DFT results

Task: estimate the DFT-r2SCAN result for Au<sub>2</sub>Ga<sub>2</sub>La (space group I4/mmm, tetragonal).
Answer: plasma frequency 5.26 eV, RMS Fermi velocity 7.27 ×10⁵ m/s, ρλ 13.8 ×10⁻¹⁶ Ω m², smallest intraband plasma frequency 3.90 eV, maximum plasma energy ħω_p 5.82 eV and resistivity–mean free path product along the best axis 11.3 ×10⁻¹⁶ Ω m²

Task: estimate the DFT-r2SCAN result for AuCa<sub>2</sub>Cu<sub>3</sub>Ge<sub>4</sub> (space group P-4m2, tetragonal).
Answer: plasma frequency 5.58 eV, RMS Fermi velocity 7.91 ×10⁵ m/s, ρλ 12.9 ×10⁻¹⁶ Ω m², smallest intraband plasma frequency 4.98 eV, maximum plasma energy ħω_p 5.86 eV and resistivity–mean free path product along the best axis 11.8 ×10⁻¹⁶ Ω m²

Q: What does DFT-r2SCAN give for MgRu2Ge (space group Cmcm)?
A: The plasma frequency is 4.69 eV, the RMS Fermi velocity is 5.07 ×10⁵ m/s, the ρλ is 12.3 ×10⁻¹⁶ Ω m², the smallest intraband plasma frequency is 2.77 eV, the maximum plasma energy ħω_p is 6.09 eV and the resistivity–mean free path product along the best axis is 7.35 ×10⁻¹⁶ Ω m².

Q: What does DFT-r2SCAN give for Mo<sub>3</sub>Si<sub>4</sub>U<sub>2</sub> (space group P2<sub>1</sub>/c, monoclinic)?
A: The plasma frequency is 1.80 eV, the RMS Fermi velocity is 1.82 ×10⁵ m/s, the ρλ is 30.3 ×10⁻¹⁶ Ω m², the smallest intraband plasma frequency is 1.70 eV, the maximum plasma energy ħω_p is 1.93 eV and the resistivity–mean free path product along the best axis is 28.6 ×10⁻¹⁶ Ω m².

Task: estimate the DFT-r2SCAN result for TiNi5Zn2 (space group I4/mmm).
Answer: plasma frequency 3.17 eV, RMS Fermi velocity 2.58 ×10⁵ m/s, ρλ 14.0 ×10⁻¹⁶ Ω m², smallest intraband plasma frequency 3.02 eV, maximum plasma energy ħω_p 3.46 eV and resistivity–mean free path product along the best axis 13.9 ×10⁻¹⁶ Ω m²

Q: What does DFT-r2SCAN give for As<sub>3</sub>ZnZr<sub>5</sub> (space group P6<sub>3</sub>/mcm, hexagonal)?
A: The plasma frequency is 2.70 eV, the RMS Fermi velocity is 3.68 ×10⁵ m/s, the ρλ is 27.2 ×10⁻¹⁶ Ω m², the smallest intraband plasma frequency is 2.62 eV, the maximum plasma energy ħω_p is 2.86 eV and the resistivity–mean free path product along the best axis is 24.9 ×10⁻¹⁶ Ω m².

Q: What does DFT-r2SCAN give for Co<sub>6</sub>Ho<sub>7</sub>Sn<sub>23</sub> (space group P-3m1, trigonal)?
A: The plasma frequency is 1.89 eV, the RMS Fermi velocity is 3.40 ×10⁵ m/s, the ρλ is 52.8 ×10⁻¹⁶ Ω m², the smallest intraband plasma frequency is 1.70 eV, the maximum plasma energy ħω_p is 2.22 eV and the resistivity–mean free path product along the best axis is 42.3 ×10⁻¹⁶ Ω m².

Q: What does DFT-r2SCAN give for CeMgPt (space group P-62m)?
A: The plasma frequency is 2.81 eV, the RMS Fermi velocity is 2.44 ×10⁵ m/s, the ρλ is 17.6 ×10⁻¹⁶ Ω m², the smallest intraband plasma frequency is 2.51 eV, the maximum plasma energy ħω_p is 3.33 eV and the resistivity–mean free path product along the best axis is 12.4 ×10⁻¹⁶ Ω m².